{"compound": "In4Al3P5As2", "space_group": "R3m", "system": "+1% uniaxial strain along [11-20]", "method": "r²SCAN", "average volume per atom [Å³ per atom]": 24.2}
{"compound": "AuAlSiSe4", "space_group": "I-4", "method": "GGA-PBEsol", "average volume per atom [Å³ per atom]": 23.4}